Calculated properties

We ran transition-state theory on rev-vdW-DF2//r2SCAN+rVV10 on the reaction Ru(tmm)(CO)3 → Ru(tmm)(CO)2* + CO* (Ru(tmm)(CO)3 = tricarbonyl(trimethylenemethane)ruthenium) at a full inhibitor layer of phenol (bound by phenol → C6H5O* + ½ H2; 5.6 per nm²), less one molecule per cell, on bare TiN(100) (1.78 nm² cell, gas at 10 Pa) (remark: not checked against measurements; from a constrained structure, not a true saddle; with estimated vibrations) and found that its E_a(from adsorbed state, 250 °C) in the Arrhenius rate law is 4.64 eV, its log10(k/s⁻¹) from the adsorbed state at 250 °C is -33.4 and its log10 γ (γ = reaction probability per collision) at 250 °C is -45.1.
When the reaction [C6H5N]H* + HfCp(OMe)3 → [C6H5N]Hf(C5H5)(OMe)2* + MeOH (HfCp(OMe)3 = (cyclopentadienyl)trimethoxohafnium) at a full inhibitor layer of aniline (bound by aniline → C6H6N* + ½ H2; 2.7 per nm²) on clean (110) surface of tungsten (1.48 nm² periodic slab, gas held at 10 Pa) is calculated with transition-state theory on rev-vdW-DF2//r2SCAN+rVV10 (remark: not checked against measurements; with estimated vibrations), the E_a(from adsorbed state, 250 °C) in the Arrhenius rate law is 0.83 eV, the log10(k/s⁻¹) from the adsorbed state at 250 °C is -0.9, the log10 of the back-reaction rate constant in s⁻¹ at 250 °C is 11.2 and the log10 γ (γ = reaction probability per collision) at 250 °C is -13.1.